DFT results

Task: estimate the r2SCAN+rVV10 result for Tl8S3I2 [C2/m].
Answer: centroid of the occupied I 5p PDOS (E_VBM = 0) -2.33 eV